Computed values

[HSE06] O vacancy near the amorphous SiO2/β-Ga2O3(-201) interface, 3.1 Å into the amorphous SiO2 from interface 2, at a site bonded to 2 Si, Fermi level at the VBM of β-Ga2O3, against O2 molecules (remark: one site in one model; not converged with the cell's size; not checked against measurements): E_f (q = +1) = 3.57 eV
[optB88-vdW//rev-vdW-DF2] CH3CH(CH3)NCHCHNC(CH3)CH3/Ni(111) (remark: the same calculation in rev-vdW-DF2 missed its lab check): formation energy relative to CH4(g), NH3(g) and H2(g) = 5.89 eV
[optB88-vdW//rev-vdW-DF2] Al(CH3)2 adsorbed on Al-terminated RuAl(100) precovered with 1.9 chd per nm², 1.61 nm² cell, chd: 1,3-cyclohexadiene (remark: the same calculation in rev-vdW-DF2 missed its lab check on clean surfaces; the program warned about an electronic state): formation energy with Al(s), CH4(g) and H2(g) as reference states = 0.43 eV
[HISS] substitutional F at the O site in a-InGaZnO with In:Ga:Zn = 1:4:1, for E_F at the conduction band minimum and ½F2 and ½O2 reservoirs, at the oxygen site formerly bound to gallium at 1.87 and 2.10 Å and indium at 2.18 Å (remark: a learned potential made the glass; not checked against measurements; one site in one model): E_f (q = +1) = -1.49 eV
[optB88-vdW//rev-vdW-DF2] SiH3 adsorbed on Si-terminated PtSi(011) (axes b < a < c) precovered with 3.8 CH2CHCH2 per nm², supercell area of 1.58 nm² (remark: the same calculation in rev-vdW-DF2 missed its lab check on clean surfaces): formation energy (reference species: SiH4(g), H2(g)) = -0.69 eV, change in E_ads with respect to the pristine surface (positive = less strongly bound) = 0.22 eV
[rev-vdW-DF2] Ti(CH3NCH2)(N(CH3)2)2Cp adsorbed on Si/Ti-terminated C54-TiSi2(131) (axes a < b < c) (remark: this method missed its lab check; a bond is so stretched that an adsorbate may be little more than its pieces): formation energy taking Ti(s), CH4(g), NH3(g) and H2(g) as the reference states = 7.07 eV
[HSE06] F on O's site in amorphous In-Ga-Zn oxide (In:Ga:Zn = 2:3:1), mean over sites, Fermi level at the conduction band minimum, against ½F2 and ½O2 (remark: a learned potential made the glass; not checked against measurements): E_f (q = +1) = -0.72 eV
[HSE06] a C vacancy near the interface of SiO2 on 4H-SiC(1-100), 5.6 Å into the 4H-SiC from interface 2, at a site bonded to 4 Si, Fermi level at the VBM of 4H-SiC, against graphite (remark: one site in one model; not checked against measurements): E_f (q = +2) = 1.65 eV, E_f (q = +1) = 3.20 eV, E_f (q = 0) = 4.88 eV, E_f (q = -1) = 7.52 eV, E_f (q = -2) = 10.29 eV
[optB88-vdW//rev-vdW-DF2] Co(CO) on Al/Co-terminated CoAl(110) in the presence of preadsorbed Al(CH3) (6.6 × 10¹⁴ cm⁻²), supercell area of 0.91 nm² (remark: the same calculation in rev-vdW-DF2 missed its lab check on clean surfaces): formation energy taking Co(s), CH4(g), H2O(g) and H2(g) as the reference states = 0.59 eV, change in E_ads with respect to the pristine surface (positive = less strongly bound) = -1.26 eV
[optB88-vdW//rev-vdW-DF2] adsorbed OOH on Rh(111) with preadsorbed O at 11.9 atoms/nm², supercell area of 1.01 nm² (remark: the same calculation in rev-vdW-DF2 missed its lab check on clean surfaces; the layer rearranges into a higher form than its reference, and a lower one may exist; an adsorbed state may be short-lived): formation energy (reference species: H2O(g), H2(g)) = 3.80 eV
[PBEsol on r²SCAN geometries] orthorhombic ZrSi2 in Cmcm, No. 63, neutral zirconium vacancy (remark: not checked against measurements): formation energy referenced to bulk Zr = 3.58 eV
[r²SCAN+rVV10//rev-vdW-DF2] Si/Ti-terminated Ti5Si3(0001) with adsorbed Ti(CH3)2 (remark: the same calculation in rev-vdW-DF2 missed its lab check; run without spin, with rev-vdW-DF2's change with spin added; the program warned about an electronic state): formation energy with Ti(s), CH4(g) and H2(g) as reference states = -0.47 eV
[RPBE//rev-vdW-DF2] adsorbed NH2 on Mo(321) with preadsorbed Br at 6.3 atoms/nm², supercell area of 1.11 nm² (remark: the same calculation in rev-vdW-DF2 missed its lab check on clean surfaces): formation energy (reference species: NH3(g), H2(g)) = -0.61 eV, change in E_ads with respect to the pristine surface (positive = less strongly bound) = 0.70 eV
[RPBE//rev-vdW-DF2] NH2NH adsorbed on Ru(0001) precovered with trimethylenemethane at 2.0 per nm², 1.02 nm² cell, tmm: trimethylenemethane (remark: the same calculation in rev-vdW-DF2 missed its lab check on clean surfaces): formation energy (reference species: NH3(g), H2(g)) = 1.45 eV, change in E_ads with respect to the pristine surface (positive = less strongly bound) = 0.36 eV
[HISS] interstitial Li near the a-Al2O3/a-InGaZn4O7 interface, 1.3 Å into the amorphous Al2O3 from interface 1, bonded to 4 O at charge +1, Fermi level at the VBM of amorphous InGaZn4O7, against bcc Li (remark: one site in one model; a hybrid's energy for a metal is a doubtful reference; not checked against measurements): E_f (q = +1) = -5.23 eV
[optB88-vdW//rev-vdW-DF2] Zr(C2H4)Cp2Cl adsorbed on Al-terminated D023-ZrAl3(110) (remark: the same calculation in rev-vdW-DF2 missed its lab check): formation energy taking Zr(s), CH4(g), HCl(g) and H2(g) as the reference states = 8.33 eV